First-principles data

Q: What does PBE give for Na2SO4 (I-4)?
A: The G is 13 GPa and the elastic modulus is 32 GPa.
When Na2SO4 (thenardite, Fddd) is measured, the shear modulus is 22.3 GPa (single crystal, 298 K, isotropic aggregate value).

Q: What does r2SCAN+rVV10 give for AlKO8S2 (No. 147)?
A: The G is 36 GPa and the elastic modulus is 81 GPa.

Task: estimate the r2SCAN result for LaMg4Si3 (No. 123).
Answer: G 43 GPa and elastic modulus 106 GPa

Task: estimate the r2SCAN+U result for AsCrO4 (No. 109).
Answer: G 122 GPa and elastic modulus 309 GPa

Task: estimate the r2SCAN result for BeNi3Ti2 (No. 194).
Answer: G 87 GPa and elastic modulus 225 GPa

Q: What does r2SCAN give for CuVO3 (Im-3)?
A: The G is 110 GPa and the elastic modulus is 287 GPa.

Task: estimate the r2SCAN result for Si2Th3 (No. 127).
Answer: G 51 GPa and elastic modulus 130 GPa

Q: What does r2SCAN+rVV10 give for stannite Cu2Se4SnZn?
A: The G is 26 GPa and the elastic modulus is 70 GPa.